HSE06 gives AgGaTeS (I212121) a volume of 26.0 Å³/atom.
LDA predicts that MgRh2AgB (P4/mmm) has a density of states within about 0.2 eV of the Fermi level of 0.185 states/eV per atom.